First-principles data

Within r2SCAN ΔSCF on r2SCAN+rVV10 geometries, a Hf atom (in HfI3; bonded to 3 I, and to 3 O of the surface) of reacted HfI4 (split into HfI3 (on Hf and O) and I (on Hf)) on hydroxylated monoclinic HfO₂(-111) surface (2.3 terminal OH/nm², 2.3 bridging OH/nm²) (adsorbed at a surface density of 0.76 × 10¹⁴ per cm²) (remark: its lab check passed, but had no case like this; other products may be lower; less sure for a transition metal in a compound) is found to have a Hf 4f7/2 binding energy shift relative to the substrate peak of 0.54 eV, an initial-state part of BE(Hf 4f7/2) − BE(substrate Hf 4f7/2) of 0.88 eV and a final-state contribution to the Hf 4f7/2 core-level shift relative to the substrate peak of -0.34 eV.